Calculated properties

AlNbO4 in Cmmm, +3% uniaxial strain along [100]
functional: SCAN
calculated band gap: 1.7 eV

PbSiS2Se2 in C2
functional: SCAN+rVV10
calculated band gap: 0.5 eV